Q: What does the study of doping limits (r2SCAN+rVV10, against HSE06's band edges) give for ordered Hg0.75Cd0.25S (space group I-42m)?
A: The n-type doping limit below the conduction band minimum is -0.76 eV and the EF − EV at the p-type doping limit is -0.09 eV.

Task: estimate the the study of doping limits (r2SCAN+rVV10, against HSE06's band edges) result for Sb2Te2S (space group R-3m).
Answer: n-type doping limit below the conduction band minimum 0.04 eV and EF − EV at the p-type doping limit -0.37 eV